Computed values

* TaSbSe5 (space group No. 6), at 2 GPa: PBE0 calculated band gap Eg 0.00 eV